DFT results

r²SCAN+rVV10 with HSE06 band edges predicts that Fm-3m CaO(100) on P63/mmc Mg3BN3(10-12) has a VBO (CaO − Mg3BN3) of -1.32 eV and a CBO (CaO − Mg3BN3) of 1.42 eV.
r²SCAN+rVV10 with HSE06 band edges gives the ZnCN2(110) [I-42d]/InGaP2(100) [P-4m2] [zincblende (110)] interface a VBO (ZnCN2 − InGaP2) of -1.71 eV and a CBO (ZnCN2 − InGaP2) of 1.43 eV.
r²SCAN+rVV10 with HSE06 band edges gives the GeSb2Te4(0001) [R-3m]/BaZnO2(0001) [P3121] interface a VBO (GeSb2Te4 − BaZnO2) of 1.80 eV and a CBO (GeSb2Te4 − BaZnO2) of -1.95 eV.
r²SCAN+rVV10 with HSE06 band edges gives the Sr3P2O8(0001) [R-3m]/SmSF(001) [P4/nmm] interface (remark: 4f levels left out) a VBO (Sr3P2O8 − SmSF) of 0.986 eV and a CBO (Sr3P2O8 − SmSF) of 6.48 eV.
r²SCAN+rVV10 with HSE06 band edges predicts that the LaCuO2(01-12) [R-3m]/CaSe(100) [Fm-3m] interface has a VBO (LaCuO2 − CaSe) of -0.797 eV and a CBO (LaCuO2 − CaSe) of 0.174 eV.
r²SCAN+rVV10 with HSE06 band edges predicts that the Li3N(10-10) [P6/mmm]/BaMoO4(112) [I41/a] interface has a VBO (Li3N − BaMoO4) of 4.27 eV and a CBO (Li3N − BaMoO4) of 0.751 eV.
r²SCAN+rVV10 with HSE06 band edges gives Pnma SrH2(100) on Fd-3m Si(110) a VBO (SrH2 − Si) of -2.00 eV and a CBO (SrH2 − Si) of 1.10 eV.
r²SCAN+rVV10 with HSE06 band edges predicts that the ZrO2(111) [P21/c]/RbF(100) [Fm-3m] interface has a VBO (ZrO2 − RbF) of 0.796 eV and a CBO (ZrO2 − RbF) of -1.74 eV.
r²SCAN+rVV10 with HSE06 band edges gives Fm-3m CaS(100) on Pm-3m Na3OCl(100) a VBO (CaS − Na3OCl) of 0.925 eV and a CBO (CaS − Na3OCl) of 0.659 eV.
r²SCAN+rVV10 with HSE06 band edges gives Pnnm InS(100) on I-42d CuAlS2(101) a VBO (InS − CuAlS2) of -0.643 eV and a CBO (InS − CuAlS2) of -1.89 eV.
r²SCAN+rVV10 with HSE06 band edges predicts that the Ga3PO7(11-20) [R3m]/AgAlO2(11-20) [P63/mmc] interface has a VBO (Ga3PO7 − AgAlO2) of -2.09 eV and a CBO (Ga3PO7 − AgAlO2) of 0.503 eV.
r²SCAN+rVV10 with HSE06 band edges predicts that the Al2O3(01-12) [R-3c]/CuGaSe2(101) [I-42d] interface has a VBO (Al2O3 − CuGaSe2) of -3.10 eV and a CBO (Al2O3 − CuGaSe2) of 3.74 eV.
r²SCAN+rVV10 with HSE06 band edges gives Ibam Ba2ZnBi2(010) on I-42d CuInS2(101) a VBO (Ba2ZnBi2 − CuInS2) of 1.05 eV and a CBO (Ba2ZnBi2 − CuInS2) of -0.110 eV.
r²SCAN+rVV10 with HSE06 band edges gives Pnma LaAsTe(001) on F-43m ZnS(110) a VBO (LaAsTe − ZnS) of 1.98 eV and a CBO (LaAsTe − ZnS) of -0.973 eV.
r²SCAN+rVV10 with HSE06 band edges gives the BaSnF6(11-20) [R-3]/MoTe2(0001) [P63/mmc] interface a VBO (BaSnF6 − MoTe2) of -5.97 eV and a CBO (BaSnF6 − MoTe2) of 0.570 eV.
r²SCAN+rVV10 with HSE06 band edges predicts that the Bi2Se3O10(100) [C2/c]/ScTaO4(110) [P2/c] interface has a VBO (Bi2Se3O10 − ScTaO4) of -0.800 eV and a CBO (Bi2Se3O10 − ScTaO4) of -1.90 eV.
r²SCAN+rVV10 with HSE06 band edges predicts that the InN(11-20) [P63mc]/InP(110) [F-43m] interface, lattice match 2 has a VBO (InN − InP) of -0.777 eV and a CBO (InN − InP) of -1.47 eV.
r²SCAN+rVV10 with HSE06 band edges gives Pnma SrCaSn(100) on I4/mmm Ba2ZrS4(001) a VBO (SrCaSn − Ba2ZrS4) of 2.11 eV and a CBO (SrCaSn − Ba2ZrS4) of 1.37 eV.
r²SCAN+rVV10 with HSE06 band edges gives the GaP(110) [F-43m]/BN(0001) [P63/mmc] interface a VBO (GaP − BN) of 1.14 eV and a CBO (GaP − BN) of -2.17 eV.
r²SCAN+rVV10 with HSE06 band edges predicts that Cmcm CaSO4(001) on I41/amd ZrSiO4(100) has a VBO (CaSO4 − ZrSiO4) of 0.472 eV and a CBO (CaSO4 − ZrSiO4) of 2.20 eV.
r²SCAN+rVV10 with HSE06 band edges predicts that the CdTe(100) [F-43m]/CaSe(100) [Fm-3m] interface has a VBO (CdTe − CaSe) of 0.668 eV and a CBO (CdTe − CaSe) of -0.887 eV.
r²SCAN+rVV10 with HSE06 band edges predicts that the CaF2(110) [Fm-3m]/CuGaSe2(110) [I-42d] interface has a VBO (CaF2 − CuGaSe2) of -5.16 eV and a CBO (CaF2 − CuGaSe2) of 2.97 eV.
r²SCAN+rVV10 with HSE06 band edges predicts that the Ge3N4(10-10) [P31c]/ZnCN2(110) [I-42d] interface has a VBO (Ge3N4 − ZnCN2) of 0.229 eV and a CBO (Ge3N4 − ZnCN2) of -0.868 eV.
r²SCAN+rVV10 with HSE06 band edges gives the HfO2(100) [P42/nmc]/Lu2Sn2O7(110) [Fd-3m] interface a VBO (HfO2 − Lu2Sn2O7) of 0.131 eV and a CBO (HfO2 − Lu2Sn2O7) of 1.98 eV.
r²SCAN+rVV10 with HSE06 band edges gives P63mc CdS(10-10) on I4/mmm Ba2ZnN2(001), fit 2 a VBO (CdS − Ba2ZnN2) of -1.92 eV and a CBO (CdS − Ba2ZnN2) of -0.908 eV.
r²SCAN+rVV10 with HSE06 band edges predicts that the MgWO4(110) [P2/c]/BaZnF4(010) [Cmc21] interface has a VBO (MgWO4 − BaZnF4) of 1.69 eV and a CBO (MgWO4 − BaZnF4) of -0.663 eV.
r²SCAN+rVV10 with HSE06 band edges gives the BaF2(110) [Fm-3m]/InP(100) [F-43m] interface, lattice match 4 a VBO (BaF2 − InP) of -4.98 eV and a CBO (BaF2 − InP) of 2.47 eV.
r²SCAN+rVV10 with HSE06 band edges predicts that the SrMoO4(001) [I41/a]/ZnGeN2(010) [Pna21] interface has a VBO (SrMoO4 − ZnGeN2) of -1.78 eV and a CBO (SrMoO4 − ZnGeN2) of 0.140 eV.
r²SCAN+rVV10 with HSE06 band edges predicts that the La2SiO5(010) [P21/c]/ScPtSb(110) [F-43m] interface has a VBO (La2SiO5 − ScPtSb) of -4.51 eV and a CBO (La2SiO5 − ScPtSb) of 0.954 eV.
r²SCAN+rVV10 with HSE06 band edges predicts that the C(110) [Fd-3m]/LaLuO3(001) [Pnma] interface has a VBO (C − LaLuO3) of 0.803 eV and a CBO (C − LaLuO3) of -0.448 eV.
r²SCAN+rVV10 with HSE06 band edges predicts that Pnma BiF3(010) on F-43m GaN(100) has a VBO (BiF3 − GaN) of -1.72 eV.
r²SCAN+rVV10 with HSE06 band edges predicts that I-42d CdGeAs2(100) on P42/mbc PdSe(001) has a VBO (CdGeAs2 − PdSe) of 0.472 eV and a CBO (CdGeAs2 − PdSe) of 0.0181 eV.